First-principles data

crystal & space group & system & theory & remark & result \\
\hline
monoclinic Sn$_{7}$Cu$_{2}$Ca$_{6}$ & C2/m, monoclinic & relaxed using the r2SCAN functional, b the shortest axis and a the longest & LAK + Boltzmann transport with a constant relaxation time & the same calculation in r2SCAN missed its lab check on Hall coefficients for a constant mean free path; so anisotropic that a polycrystal's value can lie far from the mean & orientationally averaged weak-field ordinary Hall coefficient at 295 K 6.74 ×10⁻¹⁰ m³/C \\
amorphous InGaZnO4 (cooled at 3 K/ps) & - & O atom (of a hydroxyl; neighbours Ga at 1.87 Å (which has 4 O), Zn at 2.01 Å (4 O); H at 0.969 Å; 0.97 Å from the defect) at interstitial H (charge -1; as a hydroxyl; nearest metals Ga at 2.4 Å, Zn at 2.5 Å, Zn at 2.9 Å, Zn at 2.9 Å and Ga at 3.1 Å) & r2SCAN meta-GGA & not checked against measurements; a learned potential made the glass; metals trap two of the electrons, and in HSE06 such forms are almost never as stable as charge +1; without the cell's charged background, about 0.2 eV higher per unit of positive charge; with the core hole its sign may differ & O 1s binding energy shift in the initial-state approximation, relative to the O mean in the pristine film 0.94 eV; O 1s binding energy shift without final-state effects, relative to the same atom in the absence of the defect 0.93 eV \\
adsorbate-free anatase TiO$_{2}$(101) & - & ordered monolayer of the phosphonic acid C18H39O3P (R-PO(OH)2 → RPO3H* + H*, R = octadecyl, H* on a surface anion), 2-molecule cell, 3.45 molecules/nm² & optB88-vdW on rev-vdW-DF2 geometries & this kind of calculation missed its lab check; such changes were mostly too negative & work function change upon coating (vacuum level shift, no band bending) -1.32 eV \\
first intermediate in the aqueous oxidation of the Si-Si bond of SiH(SiH3)F-SiH3 (a cluster model of silicon) by HO2⁻ & - & 3 further explicit waters, etchant at 1 mol/L, multistep oxidation; at this point: adduct & ωB97M-V/SMD//B3LYP-D4 & - & Si-Si Wiberg bond order (bond to the leaving group) 0.96; intrinsic atomic orbital partial charge on the central silicon atom 0.74 e; IAO partial charge of the leaving silicon atom 0.35 e; Si-O WBO (newly formed bond) 0.29 \\